an extra Zn atom in amorphous La2O3, Fermi level at mid-gap / r²SCAN (remark: not checked against measurements; a learned potential made the glass) / charge state with the lowest formation energy: 2 e
aluminium phosphide (AlP) (space group F-43m, no. 216), Cd_Al at the P core of the 30° Shockley partial dislocation, Burgers vector 1/6⟨112⟩, line along ⟨110⟩, glide plane (111), core structure: glide set, with its core atoms paired along the line, one defect per 15.5 Å of line / HSE06 on r2SCAN geometries (remark: not checked against measurements) / stable q (core site, E_F − E_V = E_g/2): -1 e / ground-state charge of the defect in bulk material away from the dislocation, E_F at the middle of the band gap: -1 e / 0/-1 charge-state transition energy in the bulk crystal, away from the dislocation, referenced to the bulk valence band edge: 0.32 eV
Si (space group Fd-3m), interstitial Ge at the perfect screw dislocation, Burgers vector 1/2⟨110⟩, line along ⟨110⟩, core structure: glide set, reconstructed with a double period, one defect per 15.4 Å of line / HSE06 on r2SCAN geometries (remark: not checked against measurements) / stable q (core site, E_F − E_V = E_g/2): 0.00 e / ground-state charge of the defect in bulk material away from the dislocation, E_F at the middle of the band gap: 2 e / charge transition level ε(0/-1) at the dislocation core, relative to the bulk VBM: 0.81 eV / +2/0 charge-state transition energy in the bulk crystal, away from the dislocation, referenced to the bulk valence band edge: 0.63 eV
gallium(III) nitride (GaN) (space group P63mc, no. 186), F replacing N at an edge-type threading dislocation with an a-type Burgers vector, Burgers vector 1/3⟨11-20⟩, line along [0001], glide plane (1-100), core structure: 5/7 ring, one defect per 10.4 Å of line / HSE06 on r2SCAN geometries (remark: not checked against measurements) / ground-state charge of the core-segregated defect, Fermi level 51% of the gap above the valence band edge: 0.00 e / stable q (bulk site, E_F 51% of the way from VBM to CBM): 2 e / +2/0 charge-state transition energy in the bulk crystal, away from the dislocation, referenced to the bulk valence band edge: 2.68 eV